Calculated properties

the product complex of the gas-phase ligand exchange GaF3 + Ga(CH3)3 → Ga(CH3)F2 + Ga(CH3)2F, singlet
functional: PBE0-D3(BJ)//ωB97X-D3(BJ)
remark: not checked against measurements
enthalpy minus the summed enthalpies of the isolated reactants, all at 298 K: -239.4 kJ/mol

Cl diffusion along the coincidence interface of Ir(111) with bcc Ta(110), matched at 6:5 surface cells, rotated by 19.5°, Ta strained by 0.8% and -1.3%
functional: DFT (r2SCAN)
remark: this method missed its lab check; an idealized interface
E(substitutional Cl) − E(most stable Cl state there): 0.38 eV

germanium (111) surface, fully chlorine-terminated with one Cl per top Ge atom, after adsorbing 6.4 Cl per nm², removal of one surface atom as GeCl4(g), 1.25 nm² cell
functional: RPBE//r²SCAN+rVV10
remark: not checked against measurements; a rebuilt layer, which a real surface needn't reach; an upper bound
removal energy of the most easily removed site found, with surface species providing any ligands: 0.02 eV

amorphous multicomponent oxide with In, Ga and Zn cations in a mole ratio of 1:3:2, Ga atom (bonded to 4 O; 2.53 Å from the defect) at an O vacancy (charge +2; the missing O was bonded to 1 In and 2 Ga; nearest metals Ga at 2.4 Å, In at 2.5 Å, Ga at 2.5 Å, Zn at 2.9 Å and Zn at 3.3 Å)
functional: HSE06 on r²SCAN geometries
remark: such values missed their lab check; a learned potential made the glass
nuclear quadrupole coupling constant C_Q of ⁷¹Ga: -31.1 MHz

C in Fd-3m, Be on C's site next to O on C's site, charge +1, spin 1/2, about Cs symmetry, nucleus: O with 3 C at 1.59 to 1.61 Å and 1 Be at 1.64 Å, part of the defect, 2.73 Å from the atom with the most spin
functional: DD-PBE0 on HSE06 geometries
¹⁷O A_iso: 3.68 MHz
¹⁷O anisotropic hfi parameter (A∥ − a)/2: -1.28 MHz
¹⁷O quadrupole coupling constant: 8.24 MHz
net unpaired spin inside the atomic Voronoi polyhedron: 0.006 electrons

HfCp2N adsorbed on Hf/N-terminated HfN(100)
functional: rev-vdW-DF2
remark: this method missed its lab check; an adsorbate's ring lies on the surface, and has nearly left its metal
formation energy ΔEf with respect to solid hafnium and gaseous CH4, NH3 and H2: 7.88 eV

indium gallium oxide (amorphous, 1 In per 2 Ga), Ga atom (bonded to 4 O at 1.86 to 1.92 Å), defect-free, quenched sample 3
functional: LAK on r²SCAN geometries
remark: such values missed their lab check; a learned potential made the glass
nuclear quadrupole coupling constant C_Q of ⁷¹Ga: -11.0 MHz

the aqueous cleavage of the Si-O bond of SiF3-OSiH3 (a cluster model of SiO2) by H3PO4, no further explicit waters, etchant at 1 mol/L, associative path
functional: PBE0-D3(BJ)/SMD//B3LYP-D4
remark: this method missed its lab check; the change with temperature is unreliable
log10 of the per-bond transition state theory rate in s⁻¹ at 80 °C in 1 M etchant: 3.0
log10 of the per-bond transition state theory rate in s⁻¹ at 160 °C in 1 M etchant: 3.2

nitrogen vacancy (V_N) in the vicinity of the SiO2/GaN(1-100) interface, 0.5 Å into the GaN from interface 1, at a site bonded to 3 Ga + 1 Si
functional: DFT (r2SCAN)
remark: one site in one model; a metastable level in HSE06; includes a wider rearrangement of the stack; the same calculation in HSE06 missed its lab check
Et − Ev (+2/+1), GaN: 0.82 eV

β-Si3N4(0001) with 6.0 NH2 and 6.0 NH per nm², reaction N-H* + Co(iPr-amd)2 → N-Co(iPr-amd)* + HiPr-amd (first ligand exchange; iPr-amd = N,N'-diisopropylacetamidinato), 1.50 nm² cell
functional: RPBE//r²SCAN+rVV10
remark: not checked against measurements; a structure isn't fully relaxed
adsorption energy before reaction, E(adsorbed) − E(separated): 0.57 eV
energy of reaction between isolated reactants and isolated products: 1.21 eV
E_rxn at the most stable site found (separated products vs. separated reactants): 1.23 eV
pre-desorption reaction energy, from separated reactants to adsorbed products: 2.43 eV

amorphous InGaZnO4 quenched at 3 K/ps, Ga atom (neighbours O at 1.85, 1.88 and 1.92 Å; H at 1.93 Å; nearest metal Ga at 2.59 Å; 1.86 Å from the defect) with the most spin in its sphere at an O vacancy holding one H (charge 0; as H on metal; the missing O was bonded to 3 Ga; nearest metals Ga at 1.7 Å, Ga at 1.9 Å, Ga at 2.2 Å, Ga at 3.0 Å and Zn at 3.4 Å)
functional: LAK on r²SCAN geometries
remark: a learned potential made the glass; this form is never the stable one in HSE06
integrated s spin density within the atom's PAW sphere: 0.075 electrons
α minus β p-electron population in the atom's PAW sphere: 0.076 electrons
d-orbital spin population in the atom's PAW sphere: 0.012 electrons

unmodified platinum (111), ordered monolayer of the alkyne C6H10 (R-C≡CH → RCC* + ½ H2, R = butyl), 5 molecules per nm², 1 per cell
functional: r²SCAN+rVV10 on rev-vdW-DF2 geometries
remark: not checked against measurements
grafting energy per molecule from the vapour onto the ungrafted surface (favourable when negative): -1.78 eV
WF of the uncoated surface: 5.84 eV

α-cristobalite SiO2(101) with a single-silanol density of 4.9 nm⁻², reaction Sn-O-H* + Ti(OMe)4 → Sn-O-Ti(OMe)3* + MeOH (next cycle's ligand exchange; following O-H* + SnCl4 → O-SnCl3* + HCl and then O-SnCl3* + H2O → O-SnCl2(OH)* + HCl and then O-SnCl2(OH)* + H2O → O-SnCl(OH)2* + HCl and then O-SnCl(OH)2* + H2O → O-Sn(OH)3* + HCl; the grafted Sn is bonded to one O and one OH of the surface), 1.63 nm² cell
functional: HSE06-D3(BJ)//r²SCAN+rVV10 with a ωB97M-V cluster correction
remark: not checked against measurements; the starting surface has a lower form
E(pre-reaction complex) − E(surface) − E(gas-phase reactant): -2.02 eV

interstitial H near the interface of Si3N4 on the polar faces of GaN, 5.0 Å into the amorphous Si3N4 from interface 1, the Ga face, (0001), of GaN against Si3N4, bonded to 1 N at charge +1, bonded to 1 Si at charge -1, Fermi level at the VBM of GaN, against H2 molecules
functional: HISS
remark: one site in one model; its depth differs with its charge; not checked against measurements
ΔEf, charge state +1: -3.10 eV

the reactant complex of the gas-phase ligand exchange TaH3Br2 + SiH4 → TaH4Br + SiH3Br, singlet
functional: ωB97X-D3(BJ)
S − S(separated reactants) at 298 K and 1 bar: -160.1 J/(mol K)
additional inter-reactant Ta–Si bond distance: 2.61 Å
Mayer bond order of the additional Ta–Si bond between the two reactants: 0.54
additional inter-reactant Ta–H bond distance: 2.05 Å
Mayer bond order of the additional Ta–H bond between the two reactants: 0.24
additional inter-reactant H–Si bond distance: 2.06 Å

4H-SiC in P63mc, Be on Si's site next to vanadium (V, which isn't a vacancy) on Si's site, 4H polytype, charge -2, spin 1/2, on the hexagonal site of Si and the quasi-cubic site of Si, about Cs symmetry, nucleus: Si with 4 C at 1.85 to 1.89 Å, 3.15 Å from the atom with the most spin, mean of 2 alike
functional: hybrid DFT (HSE06)
net unpaired spin inside the atomic Voronoi polyhedron: 0.006 electrons
PAW-sphere s spin population of the atom: 0.002 electrons
net p-electron spin within the atom's projector augmented-wave sphere: 0.003 electrons

Ta-terminated θ-TaN(0001) slab, bare, etch step XeF2(g) → F (on 3 Ta) + XeF (near the surface, with no covalent bond to it) (XeF2 breaking its Xe-F bond), 0.89 nm² cell
functional: rev-vdW-DF2//r²SCAN+rVV10
remark: not checked against measurements; its electronic state is in doubt; the surface is metastable, as it has a lower form
reaction energy relative to the separated reactants: -4.43 eV

vapor-phase oxidative addition (OA) step Ir(CH2CHCH2)(CO)3 + HI → IrH(CH2CHCH2)I(CO)3
functional: ωB97X-D3(BJ)
activation entropy at 298 K and 1 bar relative to the separated reactants on the singlet surface: -133.0 J/(mol K)
ZPE correction to the singlet barrier height measured from the isolated reactants: 0.4 kJ/mol

α-Al2O3 in R-3c, Zn on Al's site next to a vacancy of Al, charge -1, spin 3/2, about C1 symmetry, nucleus: O with 3 Al at 1.82 to 2.01 Å and 1 Zn at 2.13 Å, 5.6 Å from the atom with the most spin
functional: hybrid DFT (HSE06)
remark: the ground state is unsure
¹⁷O A-tensor eigenvalue of smallest magnitude: -2.60 MHz
principal component of A(¹⁷O) with the second-largest magnitude: -2.70 MHz
¹⁷O A-tensor eigenvalue of largest magnitude: -20.0 MHz
core-polarization contribution to the ¹⁷O isotropic hyperfine coupling constant: 4.72 MHz

zero-bias MIM junction of FE ZrO2(111) (Pca2_1) with Ru(0001) on both sides, 6 cation planes thick, hcp Ru strained to fit the film, abrupt single-domain model, polarization counted from cubic fluorite, with 1/2 O removed and 1/2 F added for each outermost cation at its top interface, polarized toward the top interface
functional: r²SCAN+rVV10
remark: not checked against measurements
Ez in the film (+z along the out-of-plane polarization): 1.0 MV/cm

Ru-doped 2H-WS2 (P63/mmc) with 4.17% of W sites substituted (7.7×10²⁰ cm⁻³), bulk layered crystal, periodic array of neutral dopants, at the undoped r2SCAN+rVV10 lattice, second-lowest competing form, site symmetry m
functional: r²SCAN+rVV10
remark: not checked against measurements
energy relative to the preferred form with site symmetry mm2: 0.33 eV
mean nearest-neighbour distance of ruthenium: 2.459 Å
smallest first-neighbour distance around ruthenium: 2.309 Å
largest first-shell Ru–neighbor separation: 3.036 Å
deviation of the ruthenium position from the ideal site: 0.28 Å

gaseous Zr(OMe)4(NCMe), name: (acetonitrile)tetramethoxozirconium
functional: ωB97M-V//ωB97X-D3(BJ)
remark: not checked against measurements; the ion may have a lower form
AEA (anion rearranges): 0.21 eV

Cu in #225, random distribution of Re on the Cu sublattice, 12.0 per 100 lattice sites
functional: DFT-PBEsol
calculated density: 11.0 g cm⁻³
ΔV/V0 vs. the defect-free crystal with equal site count (uncertainty ≥ 0.5 percentage points): 4.7 %

reactant complex (RC) for the abstraction AlH(CH3)2(g) + F(g) → Al(CH3)2(g) + HF(g), doublet
functional: ωB97X-D3(BJ)
S − S(separated reactants) at 298 K and 1 bar: -101.6 J/(mol K)
additional inter-reactant Al–F bond distance: 1.67 Å
Mayer bond order of the additional Al–F bond between the two reactants: 1.03
overall charge on the first reactant's atoms by Hirshfeld (stockholder) partitioning: 0.32 e
net spin population (α − β) on the first reactant moiety: 0.98

zinc-blende GaSb in F-43m, Si on Sb's site next to interstitial H, charge 0, C3v symmetry, atom: the defect's Si, with 1 H and 3 Ga as neighbours
functional: DFT (r2SCAN)
on-site force constant along the stiffest axis (all other atoms fixed): 13.8 eV/Å²
second-largest eigenvalue of the single-atom Hessian (all other atoms frozen): 11.6 eV/Å²
self-force constant along the softest principal axis with the rest of the lattice frozen: 11.5 eV/Å²

gaseous OsCl3, name: osmium trichloride
functional: G0W0@ωB97X-D3(BJ)//ωB97X-D3(BJ)
remark: not checked against measurements
BE of occupied level 1 (levels counted from the highest, degeneracies grouped): 9.2 eV
BE of occupied level 2 (levels counted from the highest, degeneracies grouped): 9.5 eV
BE of occupied level 3 (levels counted from the highest, degeneracies grouped): 10.0 eV
BE of occupied level 4 (levels counted from the highest, degeneracies grouped): 10.3 eV
BE of occupied level 5 (levels counted from the highest, degeneracies grouped): 10.5 eV
BE of occupied level 6 (levels counted from the highest, degeneracies grouped): 11.8 eV

the reaction cyclo[C(CH2CH3)CH2CH2CH2CH2]* → cyclo[C(CH2CH3)CH2CH2CH2CH]* + H* on Ir(100)
functional: rev-vdW-DF2
r(C···H) of the scissile bond in the transition structure: 1.46 Å
magnitude of the TS imaginary frequency with the slab atoms held fixed: 809 cm^-1
net adsorbate charge at the transition state from Bader analysis: 0.02 e
zero-point energy contribution to the forward activation barrier: -0.08 eV

gallium zinc oxide (amorphous, 2 Ga per 1 Zn), O atom (bonded to 2 Ga and 1 Zn; 3.45 Å from the defect) at interstitial H (charge +1; as a hydroxyl; nearest metals Ga at 2.3 Å, Zn at 2.5 Å, Zn at 2.5 Å, Ga at 2.9 Å and Ga at 3.1 Å)
functional: DFT (r2SCAN)
remark: not checked against measurements; a learned potential made the glass; without the cell's charged background, about 0.2 eV higher per unit of positive charge; with the core hole its sign may differ
ΔEB(O 1s, initial state) with respect to the pristine-film O average: 0.17 eV
change in the atom's initial-state O 1s binding energy on introducing the defect: 0.15 eV

Cl-loss step SiCl3N(C(CH3)(NCH3))(CH3)* → SiCl2N(C(CH3)(NCH3))(CH3)* + Cl* on the mixed Ni/Si-terminated NiSi(010) slab (axes b < a < c)
functional: optB88-vdW//rev-vdW-DF2
remark: the same calculation in rev-vdW-DF2 missed its lab check; a lower, chelated state may have been missed; the saddle is mainly another motion than the bond's breaking
transition-state energy relative to the adsorbed reactant: 0.58 eV

zinc-blende InP in F-43m, interstitial Al, charge +2, 1 unpaired electron
functional: DFT (r2SCAN)
d(Al–P) for the 4 closest P atoms: 2.45 Å
stretching force constant between aluminum and each of its 4 nearest phosphorus atoms: 2.9 eV/Å²
d(Al–In) for the 6 closest In atoms: 3.16 Å
stretching force constant between aluminum and each of its 6 nearest indium atoms: 2.0 eV/Å²

a parallel bilayer of MgI2 midway between AbC AbC and AbC BcA stacking, sites lettered from the bottom, anions in capitals
functional: DFT (LDA)
remark: not checked against measurements
interlayer sliding energy measured from the AbC AbC registry: 16.17 meV per unit cell
interlayer distance between facing atomic planes: 3.528 Å

(NH2 + H)/Si(100)-(2×1) with one pair on every dimer and all pairs oriented alike along the row, loss peak (mostly the antisymmetric N-H stretch of NH2 bonded to Si) in the infrared difference spectrum (after less before, reacting groups only, field normal to the surface, 20 cm-1 line width) of the step N-H* + MoO2Cl2 → N-MoO2Cl* + HCl, 1.2 nm² cell
functional: r²SCAN+rVV10
remark: not checked against measurements; the product may have lower forms
infrared (IR) absorption intensity lost per simulation cell, as for one line of the same height: 3.9 km/mol